DFT results

Within r2SCAN+rVV10, the (111) surface plane of LiSn2Te3 [P4/mmm] (remark: perhaps lowered by a distortion) is found to have a surface energy of 0.3 J/m2.